First-principles data

compound  symmetry  system  method  computed E_g (direct) [eV]
TiZrSnS6  Cm, no. 8  +1.6% biaxial strain parallel to (001)  TASK  1.309
Cu3PO4  P-3m1  -  r2SCAN+D3(BJ)  1.081
PbSiO4  Cmmm, no. 65  -  evGW0@r2SCAN  1.230
Zn5SeTe4  I-4  -  GW (G0W0@r2SCAN)  2.393